rev-vdW-DF2 gives adsorbed layer of F atoms on Rh(100) (in-plane cell area 1.16 nm²) (remark: a forced packing, past saturation) an average formation energy per adsorbate with respect to F₂ gas, 18.9 adsorbates/nm² of -1.90 eV.

r²SCAN+rVV10//rev-vdW-DF2 predicts that an overlayer of O adatoms on the Al/Cu-terminated θ-phase CuAl₂(101) surface (in-plane cell area 1.41 nm²) (remark: not checked against measurements; the surface itself rearranges; at best metastable in rev-vdW-DF2; may be far too high, as forms that rebuild the surface were set aside; the thin slab's top layer has slid) has an average formation energy per adsorbate with respect to O₂ gas, 14.9 adsorbates/nm² of -4.47 eV.

RPBE//rev-vdW-DF2 gives CH₃O adlayer on Al-terminated NiAl(100) (in-plane cell area 1.0 nm²) (remark: not checked against measurements) a ΔEf per adsorbate at θ = 10.0 nm⁻² (ref. CH₄(g), H₂O(g), H₂(g)) of 0.54 eV, a ΔEf per adsorbate at θ = 11.0 nm⁻² (ref. CH₄(g), H₂O(g), H₂(g)) of 0.79 eV and a ΔEf per adsorbate at θ = 12.1 nm⁻² (ref. CH₄(g), H₂O(g), H₂(g)) of 1.02 eV.